Within DD-PBE0 on HSE06 geometries, a hafnium interstitial in Si (silicon) (charge 0, spin 1, about C3v symmetry, nucleus: Si with 4 Si at 2.33 to 2.48 Å and 1 Hf at 2.82 Å, 2.82 Å from the atom with the most spin, mean of 3 alike) (remark: the ground state is unsure; sensitive to the k-mesh) is found to have a spin-up minus spin-down electron count in the atom's Voronoi cell of 0.068 electrons.

Within PBEsol on rescaled r2SCAN geometries, a pair of substitutional zirconium (replacing copper) and interstitial nitrogen atoms in cubic Cu (copper) (space group Fm-3m) (supercell, N<sub>sites</sub> = 108) (remark: not checked against measurements) is found to have a binding energy (most stable structure identified, positive for attraction and negative for repulsion) of 1.080 eV.

(001)-oriented polar orthorhombic ZrO<sub>2</sub> (space group Pca2_1) between short-circuited (0001)-oriented zirconium electrodes (8 cation planes thick, hcp Zr strained to fit the film, abrupt single-domain model, polarization counted from cubic fluorite, at the interface that the polarization points away from) was studied in r2SCAN+rVV10 (remark: not checked against measurements; the electrode is strained by up to 6.2%; an electrode reconstructed), where its distance between the film's outermost cation plane and the first electrode plane equals 2.80 Å, its intralayer buckling of the electrode's 1st layer equals 1.05 Å, its areal charge density σ of the nearer electrode half from Bader analysis equals 6.09 e/nm², its mean O Bader charge (outermost O sites of the film) equals -1.40 e and its maximum vertical offset Δz of the film's O from its outermost cations (positive toward the electrode) equals 1.69 Å.

Within ωB97M-V/SMD//B3LYP-D4, the aqueous cleavage of the Ge-O bond of Ge(GeH3)3-OH (a cluster model of germanium) by F⁻ (3 further explicit waters, etchant at 1 mol/L, associative path) (remark: this method missed its lab check; no saddle was found, so a constrained structure stands in for it) is found to have an electronic energy of the Ge–F bond-forming first transition state with respect to the separated reactants of 1.3 kJ mol⁻¹.

one gold atom adsorbed on the bare (0001) face of β-phase Si<sub>3</sub>N<sub>4</sub> (unreacted with the surface) was studied in HSE06+D3(BJ)//r2SCAN+rVV10 (remark: the same calculation in r2SCAN+rVV10 missed its lab check; the surface is metastable, as it has a lower form), where its adatom adsorption energy vs. free atom, sign chosen so that positive means bound equals 2.50 eV.

Within CCSD(T)//ωB97X-D3(BJ), the gas-phase dissociative electron attachment e⁻ + AlH2(NMe3) → AlH2⁻ + NMe3 (remark: not checked against measurements) is found to have a thermodynamic energy threshold E<sub>thr</sub> at 0 K of 0.13 eV.

Within PBEsol ΔSCF on r2SCAN+rVV10 geometries, a C atom (bonded to 3 H and C; one of 4 alike) of intact adsorbed SiH2(NEt2)2 on clean α-Al<sub>2</sub>O<sub>3</sub>(0001) surface (adsorption density 0.73 nm⁻²) (remark: its lab check passed, but had no case like this; partly dissociated, with a bond stretched by over 18%) is found to have a C 1s binding energy (referenced to the vacuum level of the adsorbate-free surface, calibrated to one measured line) of 289.71 eV.

Substitutional antimony on the gallium site in GaN (gallium(III) nitride) (net magnetization 0 μB (q = +2), 1 μB (q = +1)) was studied in HISS (remark: from an extrapolated curve; such barriers missed their lab check, and real ones can be far lower), where its classical thermal barrier for electron capture from the 1D configuration-coordinate model, starting charge state +2 equals 0.00 eV, its nonradiative electron capture barrier in the Marcus approximation, charge state +2 before capture equals 0.00 eV and its Marcus barrier height for hole trapping at the defect with charge +1 equals 1.34 eV.

Within HSE, O on N's site next to Zn on Al's site in wurtzite AlN (space group P63mc) (in its lowest form at each charge) (remark: not checked against measurements) is found to have a lowest principal elastic dipole moment at charge 0 (positive sign: defect expands the lattice) of 3.3 eV, a P<sub>2</sub> (q = 0), elastic dipole tensor eigenvalue with P<sub>1</sub> ≤ P<sub>2</sub> ≤ P<sub>3</sub> (positive for expansion) of 3.4 eV and a largest principal value of the elastic dipole tensor in charge state 0 (positive for lattice expansion) of 4.4 eV.

An O atom (bonded to 1 In, 1 Ga and 2 Zn; 2.89 Å from the defect) at interstitial H (charge -1; as H on metal; nearest metals Zn at 1.6 Å, Zn at 1.7 Å, In at 2.3 Å, Ga at 3.3 Å and Zn at 3.5 Å) in underdense amorphous InGaZnO<sub>4</sub> of density 5.53 g/cm³ was studied in r²SCAN (remark: not checked against measurements; a learned potential made the glass; usually not the lowest form at this charge; without the cell's charged background, about 0.2 eV higher per unit of positive charge; with the core hole its sign may differ), where its initial-state O 1s core-level binding energy shift relative to the O average in the defect-free film equals 0.43 eV and its change in the atom's initial-state O 1s binding energy on introducing the defect equals -0.33 eV.

the gas-phase ion-pair formation e⁻ + SiH2=NH → SiH2⁺ + NH⁻ + e⁻ (parent molecule: silanimine) was studied in PBE0-D3(BJ)//ωB97X-D3(BJ) (remark: not checked against measurements), where its thermodynamic energy threshold E<sub>thr</sub> at 0 K equals 13.29 eV.

Within transition-state theory on rev-vdW-DF2//r2SCAN+rVV10, the reaction Ti(NMe2)4 → Ti(NMe2)3* + NMe2* (Ti(NMe2)4 = tetrakis(dimethylamido)titanium) at a full inhibitor layer of acetic acid (bound by AcOH → C2H3O2* + ½ H2; 7.6 per nm²) on bare Ru(0001) (1.57 nm² cell, gas at 10 Pa) (remark: not checked against measurements; from a constrained structure, not a true saddle; its electronic state is in doubt; the final products' energy is unknown; the inhibitors move aside, over an unknown barrier; with estimated vibrations) is found to have a log10 of the net rate per site in s⁻¹ at 150 °C, for this reaction in the absence of competing ones of -80.7, a log10 of the net rate per site in s⁻¹ at 250 °C, for this reaction in the absence of competing ones of -66.6 and a log10 of the net rate per site in s⁻¹ at 350 °C, for this reaction in the absence of competing ones of -57.0.